DFT results

Formula; Space group; System; Functional; Strain energy per atom [meV/atom]; Mean biaxial stress (tension positive) [GPa]
Au3Pt; C2/m, No. 12; (001)-plane biaxial strain: +2.4%, cell clamped out of plane; SevenNet-l3i5 (machine-learned potential); 20.38; 7.190